Computed values

Q: What does DFT (r2SCAN) give for rhombohedral In6AlAs6P (space group R3m) (-1% (0001) biaxial strain)?
A: The strain energy is 2.302 meV per atom and the average in-plane stress (tensile positive) is -1.363 GPa.

Task: estimate the PET-MAD-S 1.6 (machine-learned potential) result for trigonal Ni2PtAl3 (space group P3m1) (under biaxial strain of +1% in the (10-10) plane, other dimensions fixed).
Answer: strain energy 2.942 meV per atom and average in-plane stress (tensile positive) 3.410 GPa

Task: estimate the EAM (force field) result for tetragonal Pt4Cu3Al (space group I4/mmm) (+1% (001) biaxial strain) (remark: doubtful: it relaxed to a cell whose proportions differ from the given one's by over 8%).
Answer: strain energy 1.196 meV per atom and average in-plane stress (tensile positive) 1.413 GPa

Q: What does SevenNet-0 (machine-learned potential) give for monoclinic Mg3SnSi2O8 (space group C2/m) (under biaxial strain of +2% in the (100) plane, other dimensions fixed)?
A: The strain energy is 7.238 meV per atom and the average in-plane stress (tensile positive) is 4.428 GPa.

Task: estimate the PET-OMat-S (machine-learned potential) result for Sn3Ge3Se5Te (space group P4mm) (-0.8% biaxial strain in the (001) plane).
Answer: strain energy 1.387 meV per atom and average in-plane stress (tensile positive) -1.067 GPa

Task: estimate the r2SCAN+D3(BJ)-ATM result for triclinic Rb2TeSeS4 (space group P1) (-1.2% strain applied along the [001] axis).
Answer: strain energy 0.235 meV per atom and σ (uniaxial, tension positive) -0.203 GPa

Task: estimate the DFT (r2SCAN) result for SC16 GaAs (space group Pa-3) (+1.6% biaxial strain in the (001) plane).
Answer: strain energy 4.792 meV per atom and average in-plane stress (tensile positive) 2.267 GPa

Task: estimate the MACE-MPA-0 (machine-learned potential) result for D022 vanadium trialuminide (+2% (110) biaxial strain).
Answer: strain energy 11.07 meV per atom and average in-plane stress (tensile positive) 5.997 GPa

Task: estimate the PET-OMat-S (machine-learned potential) result for monoclinic Co2Ru4Ni6Cu3 (space group C2/m) ([010] axis strained by -2.25%, remaining dimensions unchanged).
Answer: strain energy 6.996 meV per atom and σ (uniaxial, tension positive) -8.765 GPa

Q: What does MACE-MPA-0 (machine-learned potential) give for Ta3Cu5 (space group P4/mmm) (+1.6% biaxial strain in the (001) plane)?
A: The strain energy is 3.498 meV per atom and the average in-plane stress (tensile positive) is 2.320 GPa.

Task: estimate the SevenNet-0 (machine-learned potential) result for Hf6CN2 (space group P-31m) (-0.5% biaxial strain in the (10-10) plane).
Answer: strain energy 0.713 meV per atom and average in-plane stress (tensile positive) -1.446 GPa

Task: estimate the MACE-MPA-0 (machine-learned potential) result for alpha-SrSiO3 (space group C2/c) (-1.5% biaxial strain in the (010) plane, other dimensions held).
Answer: strain energy 4.115 meV per atom and average in-plane stress (tensile positive) -2.936 GPa

Task: estimate the vdW-DF-C09 result for 2H-tungsten telluride (+1.5% strain applied along the [11-20] axis).
Answer: strain energy 2.686 meV per atom and σ (uniaxial, tension positive) 2.015 GPa

Q: What does PBEsol+D3 give for α-copper gallium oxide (+3.38% shear deformation between [1-100] and [0001])?
A: The strain energy is 0.865 meV per atom and the shear stress τ is 0.705 GPa.

Task: estimate the PET-OMat-S (machine-learned potential) result for InNi4Ga3 (space group R-3m) (+3% uniaxial strain along [11-20]).
Answer: strain energy 4.037 meV per atom and σ (uniaxial, tension positive) 3.253 GPa

Task: estimate the PET-OMat-S (machine-learned potential) result for Sc4CoAg3 (space group P4/mmm) (+2.4% uniaxial strain along [001]).
Answer: strain energy 1.628 meV per atom and σ (uniaxial, tension positive) 1.088 GPa